Simulation summary

We ran r2SCAN+D3(BJ) on GaBrI$_2$ [Cm, no. 8] and found that its m$_h$* (harmonic average over directions) is 1.001 m0.

We ran PET-OMat-S (machine-learned potential) on CdSrBaAs$_2$ [Cmc2$_1$, no. 36] (under biaxial strain of -3% in the (001) plane, other dimensions fixed) and found that its lowest q = 0 optical phonon frequency ν$_{opt}$ (minus sign if imaginary) is 61.85 cm-1.

We ran DFT-HSE06 on MnPtS$_4$ [P2/m, no. 10] (remark: not the ground state) and found that its theoretical energy gap is 0.27 eV.

We ran DFT-r2SCAN on ordered CdS$_{0.25}$Se$_{0.75}$ [Pm, no. 6] and found that its atomic volume is 28.0 Å3/atom.

When moganite (silica) [C2/c, no. 15] (under biaxial strain of +3% in the (100) plane, other dimensions fixed) is calculated with TM, the strain energy is 3.513 meV/atom and the half-trace of the in-plane stress tensor (compression negative) is 1.865 GPa.

When B2 RhAl [Pm-3m] (-3% biaxial strain in the (110) plane) is calculated with DFT (LDA) (remark: without LO-TO splitting), the highest phonon wavenumber at q = 0 (without LO–TO splitting) is 362 cm-1.

We ran r2SCAN-L on Cu3AsSeS3 [R3m] and found that its atomic volume is 19.3 Å3/atom.

When BiAg$_2$In [Pmmn, no. 59] is calculated with DFT-PBEsol, the atomic volume is 22.9 Å3/atom.

We ran rev-vdW-DF2 on BaSn2I6 [R-3m] (remark: doubtful: it includes the strain energy of another functional's geometry) and found that its ΔE$_f$ is -1.22 eV per atom.

When In6SbAs5 [Cm] is calculated with DFT-PBEsol, the ΔE$_f$ is -0.05 eV per atom.

We ran M06-SX on zinc-blende GaSb [F-43m] and found that its theoretical E$_g$^dir is 1.051 eV. Experimentally, it has a band gap of 0.72 eV (sphalerite).

When Al$_2$MgB$_6$ [R$\bar{3}$m, no. 166] is calculated with DFT-HSE06 (remark: doubtful: it includes the strain energy of another functional's geometry), the ΔE$_f$ is -0.12 eV per atom.

We ran DFT-r2SCAN on dimolybdenum carbide [Pnnm, no. 58] (lattice parameters set to Nb$_2$C values) and found that its room-temperature resistivity is 44.9 μΩ·cm. Measurements on unstrained Mo2C (phase not stated) find a resistivity of 97 μΩ cm.

When ScLiSSe [Cc, no. 9] is calculated with DFT-PBEsol, the bulk modulus is 35 GPa.

When In$_2$Pt$_2$Ba [I4/mmm, no. 139] is calculated with DFT (LDA), the DOS near E$_F$ (about ±0.2 eV) is 0.588 states/eV per atom.

We ran optB88-vdW on Cu$_2$NbTaLa [I$\bar{4}$m2, no. 119] and found that its ΔE$_f$ is 0.16 eV per atom.

When Ga$_3$P$_2$As [I$\bar{4}$m2, no. 119] (under biaxial strain of -3% in the (001) plane, other dimensions fixed) is calculated with SCAN, the strain energy is 23.36 meV/atom and the half-trace of the in-plane stress tensor (compression negative) is -6.568 GPa.

We ran SOGGA on Ga$_2$Ni$_4$TiY [P$\bar{6}$m2, no. 187] and found that its atomic volume is 14.2 Å3/atom.

When SrRhSn [P4/nmm] is calculated with MACE-MPA-0 (machine-learned potential), the modulus of rigidity (Hill average) is 20.69 GPa, the Hill Young's modulus E$_H$ is 52.70 GPa, the elastic stiffness c11 is 73.73 GPa, the elastic stiffness c12 is 20.72 GPa, the elastic stiffness c13 is 26.57 GPa and the elastic stiffness c33 is 55.26 GPa.

When CrSbF$_6$ [R$\bar{3}$, no. 148] is calculated with PBEsol0, the magnetic moment is 0.38 Bohr magnetons per atom.

When ordered ZrSe$_{1.75}$S$_{0.25}$ [Cm, no. 8] is calculated with r2SCAN+D3(BJ), the highest Γ-point phonon frequency of the simulation cell is 305.3 cm-1 and the formation energy referenced to the P63mc phases of ZrS$_2$ and ZrSe$_2$ is 1.118 meV/atom.

When KTlPb2Cl6 [R3] (+3% biaxial strain in the (10-10) plane) is calculated with PET-MAD-S 1.6 (machine-learned potential), the strain energy is 3.744 meV/atom and the half-trace of the in-plane stress tensor (compression negative) is 0.596 GPa.

When Pb$_3$ZnS$_3$Se [R3m, no. 160] is calculated with optB86b-vdW, the theoretical energy gap is 0.16 eV.

We ran SevenNet-0+D3(BJ) (machine-learned potential) on alpha-Zn2V2O7 [C2/c] (-0.5% uniaxial strain along [001]) and found that its strain energy is 0.099 meV/atom and its stress along the uniaxial loading direction (positive for tension) is -0.462 GPa.

When Sc$_2$Te$_2$O$_6$ClF [Pm, no. 6] is calculated with DFT-r2SCAN, the m$_e$* is 1.44 m0.

When MoTaSi [Fmmm, no. 69] is calculated with DFT-PBEsol, the DOS near E$_F$ (about ±0.2 eV) is 0.795 states/eV per atom, the modulus of rigidity (Hill average) is 114.7 GPa, the Hill Young's modulus E$_H$ is 296.9 GPa, the intraband plasma frequency ω$_p$ (isotropic average) is 4.031 eV, the (ρλ)_avg over directions is 10.43 10⁻¹⁶ Ω m² and the polycrystalline Poisson's ratio ν (Hill average) is 0.294.

When ZrNi3Si2 [P6/mmm] is calculated with DFT-PBEsol, the elastic stiffness c13 is 130.4 GPa, the elastic stiffness c33 is 406.3 GPa, the elastic stiffness c44 is 98.42 GPa, the largest on-site spin moment is 0.165 Bohr magnetons, the polycrystalline Poisson's ratio ν (Hill average) is 0.285 and the polycrystalline longitudinal sound velocity is 6.826 km s⁻¹.

We ran DFT-r2SCAN on Ca$_3$SSe$_2$ [P$\bar{3}$m1, no. 164] (1 GPa) and found that its atomic volume is 24.8 Å3/atom.

We ran MACE-MPA-0 (machine-learned potential) on ZnAl$_2$Fe$_9$ [P$\bar{3}$m1, no. 164] and found that its aggregate shear-wave velocity V$_S$ is 2.571 km s⁻¹ and its elastic Debye temperature θ$_D$ is 376.9 K.

We ran DFT-HSE06 on Zn$_2$CdMgSe$_4$ [P$\bar{4}$2m, no. 111] and found that its theoretical energy gap is 2.37 eV.

When Rb$_2$CsAs [Fm$\bar{3}$m, no. 225] is calculated with DFT-PBEsol, the lowest q = 0 optical phonon frequency ν$_{opt}$ (minus sign if imaginary) is 48.19 cm-1 and the optical anisotropy Δn (n$_e$ − n$_o$) is 0.000.

When La3GaO [Pm-3m] is calculated with sX-LDA, the theoretical energy gap is 0.00 eV.